Simulation summary

rhombohedral Ce2Ir5B2 [R-3m]
functional: r²SCAN
N(E_F): 0.57 per eV per atom

hexagonal Zr3Cu4Sn2 [P-62m]
functional: r²SCAN
interband imaginary permittivity ε″ at 0.5 eV: 35
interband imaginary permittivity ε″ at 0.75 eV: 30
interband imaginary permittivity ε″ at 1 eV: 25
interband imaginary permittivity ε″ at 1.25 eV: 24
interband imaginary permittivity ε″ at 1.5 eV: 30
interband imaginary permittivity ε″ at 2 eV: 22

rhombohedral MgScS2 [R-3m]
functional: r²SCAN
S quadrupolar asymmetry parameter η_Q: 0.00
magnitude of C_Q(S): 0.931 MHz
highest-frequency S NQR line: 0.465 MHz

triclinic Ag2PO4 [P-1]
functional: r²SCAN
hole mass m_h at 18 degrees from [1−11]: 1.4 m_0
hole mass m_h at 11 degrees from [10−1]: 6.3 m_0
hole mass m_h at 23 degrees from [110]: 25 m_0